crystal  case  method  remark  result
an isolated pair of neutral Cl and Cr atoms  lowest electronic state found, classical scattering by the repulsive part of the potential, by centre-of-mass energy  scalar-relativistic CCSD(T)  not checked against measurements  momentum-transfer cross section (at 100 eV) 3.15 Å²; momentum-transfer cross section (at 300 eV) 1.86 Å²; momentum-transfer cross section (at 1000 eV) 0.922 Å²; momentum-transfer cross section (at 3000 eV) 0.421 Å²
the gas-phase dissociation WSCl3 → WSCl2 + Cl  -  B2GP-PLYP-D3(BJ)//ωB97X-D3(BJ)  not checked against measurements; a ground state's spin is unsure  bond dissociation energy at 0 K 4.00 eV